Compound; Symmetry; Case; Functional; Result
rhombohedral Hf2ReMn3; No. 166; -; PBEsol; "elastic constant C13 167.0 GPa; elastic constant C33 355.6 GPa; elastic constant C44 75.95 GPa; largest spin moment on one atom 1.167 μB; Poisson's ratio (Hill average) 0.328; longitudinal speed of sound in a polycrystal 4.937 km/s"
tetragonal HfCr4Al3; No. 123; -; r2SCAN; "elastic constant C13 85.91 GPa; elastic constant C33 215.1 GPa; elastic constant C44 125.3 GPa; largest spin moment on one atom 2.888 μB; orbital moment of the most magnetic element -0.035 μB; Poisson's ratio (Hill average) 0.198"
trigonal MoFeGaC; No. 164; -; PBEsol; "elastic constant C13 168.9 GPa; elastic constant C33 323.6 GPa; elastic constant C44 113.5 GPa; largest spin moment on one atom 1.137 μB; Poisson's ratio (Hill average) 0.307; longitudinal speed of sound in a polycrystal 6.248 km/s"
tetragonal Mg2Co2Sn; No. 127; -; PBEsol; "elastic constant C13 55.52 GPa; elastic constant C33 124.7 GPa; elastic constant C44 48.21 GPa; largest spin moment on one atom 0.491 μB; Poisson's ratio (Hill average) 0.319; longitudinal speed of sound in a polycrystal 5.057 km/s"
trigonal BeZn2Se2Te; No. 156; -; PBEsol; "elastic constant C13 35.02 GPa; elastic constant C33 124.3 GPa; elastic constant C44 28.26 GPa; Poisson's ratio (Hill average) 0.282; longitudinal speed of sound in a polycrystal 4.500 km/s; transverse speed of sound in a polycrystal 2.479 km/s"
CrPt12Zn3; P4/mmm; -; PBEsol; "elastic constant C13 207.7 GPa; elastic constant C33 335.7 GPa; elastic constant C44 119.7 GPa; largest spin moment on one atom 2.191 μB; Poisson's ratio (Hill average) 0.332; longitudinal speed of sound in a polycrystal 4.508 km/s"
trigonal CsKPb2As2; No. 156; -; r2SCAN; "elastic constant C13 14.39 GPa; elastic constant C33 32.31 GPa; elastic constant C44 14.22 GPa; Poisson's ratio (Hill average) 0.257; longitudinal speed of sound in a polycrystal 2.681 km/s; transverse speed of sound in a polycrystal 1.534 km/s"
rhombohedral Zr2BiAs; No. 166; -; r2SCAN; "elastic constant C13 78.68 GPa; elastic constant C33 158.8 GPa; elastic constant C44 77.53 GPa; Poisson's ratio (Hill average) 0.276; longitudinal speed of sound in a polycrystal 4.555 km/s; transverse speed of sound in a polycrystal 2.532 km/s"
rhombohedral HgZn6Se7; No. 160; -; r2SCAN; "elastic constant C13 38.43 GPa; elastic constant C33 116.9 GPa; elastic constant C44 22.99 GPa; Poisson's ratio (Hill average) 0.314; longitudinal speed of sound in a polycrystal 4.118 km/s; transverse speed of sound in a polycrystal 2.144 km/s"
rhombohedral Cu3NbSeTe3; No. 160; -; r2SCAN; "elastic constant C13 18.88 GPa; elastic constant C33 60.21 GPa; elastic constant C44 23.53 GPa; Poisson's ratio (Hill average) 0.227; longitudinal speed of sound in a polycrystal 3.330 km/s; transverse speed of sound in a polycrystal 1.979 km/s"
SrCrFeP2; I-4m2; -; PBEsol; "elastic constant C13 69.96 GPa; elastic constant C33 85.85 GPa; elastic constant C44 53.55 GPa; largest spin moment on one atom 1.503 μB; Poisson's ratio (Hill average) 0.274; longitudinal speed of sound in a polycrystal 5.365 km/s"
LiMgBN2; I-4m2; -; HSEsol; "elastic constant C13 71.09 GPa; elastic constant C33 187.9 GPa; elastic constant C44 11.66 GPa; Poisson's ratio (Hill average) 0.365; longitudinal speed of sound in a polycrystal 8.194 km/s; transverse speed of sound in a polycrystal 3.775 km/s"
trigonal Mg4STe3; No. 156; -; GAM; "elastic constant C13 21.60 GPa; elastic constant C33 61.35 GPa; elastic constant C44 12.71 GPa; Poisson's ratio (Hill average) 0.316; longitudinal speed of sound in a polycrystal 4.002 km/s; transverse speed of sound in a polycrystal 2.076 km/s"
trigonal Ir2Pt; No. 164; -; PBEsol; "elastic constant C13 215.8 GPa; elastic constant C33 603.6 GPa; elastic constant C44 157.1 GPa; Poisson's ratio (Hill average) 0.291; longitudinal speed of sound in a polycrystal 5.097 km/s; transverse speed of sound in a polycrystal 2.768 km/s"
tetragonal Ta2Al; No. 139; -; PBEsol; "elastic constant C13 119.0 GPa; elastic constant C33 269.1 GPa; elastic constant C44 86.85 GPa; Poisson's ratio (Hill average) 0.362"
rhombohedral GaAl3P3As; No. 160; same cell size and shape as GaAl3P3Sb; LDA; "elastic constant C13 25.87 GPa; elastic constant C33 143.4 GPa; elastic constant C44 42.26 GPa; Poisson's ratio (Hill average) 0.207; longitudinal speed of sound in a polycrystal 6.493 km/s; transverse speed of sound in a polycrystal 3.945 km/s"
TiInF6; R-3; -; PBEsol; "elastic constant C13 21.12 GPa; elastic constant C33 69.74 GPa; elastic constant C44 36.56 GPa; largest spin moment on one atom 0.682 μB; Poisson's ratio (Hill average) 0.098; longitudinal speed of sound in a polycrystal 3.529 km/s"
NiAs-type niobium monosulfide; No. 194; relaxed from the NiAs structure type; r2SCAN; "elastic constant C13 139.7 GPa; elastic constant C33 352.2 GPa; elastic constant C44 177.0 GPa; Poisson's ratio (Hill average) 0.263; longitudinal speed of sound in a polycrystal 7.022 km/s; transverse speed of sound in a polycrystal 3.984 km/s"
hexagonal Cs2AgCuTe2; No. 187; -; AM05; "elastic constant C13 12.98 GPa; elastic constant C33 37.50 GPa; elastic constant C44 13.53 GPa; Poisson's ratio (Hill average) 0.265; longitudinal speed of sound in a polycrystal 3.079 km/s; transverse speed of sound in a polycrystal 1.740 km/s"
Cd2InSbO6; R3; -; PBEsol; "elastic constant C13 105.2 GPa; elastic constant C33 181.9 GPa; elastic constant C44 61.88 GPa; Poisson's ratio (Hill average) 0.320; longitudinal speed of sound in a polycrystal 5.719 km/s; transverse speed of sound in a polycrystal 2.940 km/s"
tetragonal TiNi2Ga; No. 123; -; BEEF-vdW; "elastic constant C13 117.8 GPa; elastic constant C33 207.2 GPa; elastic constant C44 59.76 GPa; Poisson's ratio (Hill average) 0.348; longitudinal speed of sound in a polycrystal 5.332 km/s; transverse speed of sound in a polycrystal 2.572 km/s"
tetragonal YbNbO4 (ytterbium niobate); No. 141; -; PBEsol; "elastic constant C13 91.73 GPa; elastic constant C33 281.1 GPa; elastic constant C44 20.64 GPa; Poisson's ratio (Hill average) 0.378; longitudinal speed of sound in a polycrystal 5.490 km/s; transverse speed of sound in a polycrystal 2.435 km/s"
tetragonal MgCd2ZnSe4; No. 111; -; r2SCAN; "elastic constant C13 47.26 GPa; elastic constant C33 68.07 GPa; elastic constant C44 26.61 GPa; Poisson's ratio (Hill average) 0.347; longitudinal speed of sound in a polycrystal 4.002 km/s; transverse speed of sound in a polycrystal 1.936 km/s"
Al4AsSb3; R3m; -; PBEsol; "elastic constant C13 31.33 GPa; elastic constant C33 110.8 GPa; elastic constant C44 26.87 GPa; Poisson's ratio (Hill average) 0.273; Vickers hardness (empirical estimate) 4.587 GPa; longitudinal speed of sound in a polycrystal 4.868 km/s"